DFT results

v2-sregTM gives the (10-10) surface of PdPtSb2 (P-3m1) (3.6 Å film) a vacuum work function of 5.14 eV.

r2SCAN-L gives monoclinic Nb2Te (C2/m) an average DOS within approximately ±0.4 eV of the Fermi level of 0.626 states/eV per atom.

SG4 gives the P_As defect (site 2 of 4) in trigonal Al3B3As4Sb2 (P3m1) (1 in 12) a substitutional energy of -0.02 eV.

PBEsol gives tetragonal CrTa8 (I4/mmm) an average DOS within approximately ±0.4 eV of the Fermi level of 1.234 states/eV per atom.

r2SCAN predicts that the V_Mo^{0} defect in tetragonal Pd3Mo (I4/mmm) (36-atom cell) has an average outward displacement of the defect's nearest neighbors of 0.017 Å and a maximum host-atom displacement of 0.052 Å.

MS0 gives a neutral Ag vacancy (next to 2 Ag and 10 Au) in Au13Ag3 (Amm2) (32-atom cell, Au-rich) (remark: doubtful: it includes the strain energy of another functional's geometry) an E_f of 0.69 eV.

r2SCAN predicts that tetragonal RhRuSrP2 (I-4m2) has an E_f of -1.09 eV per atom.

rVV10 predicts that a freestanding sheet of rhombohedral lithium hexachloroiridate(IV) (R-3) (1 layer) has a theoretical band gap of 0.00 eV.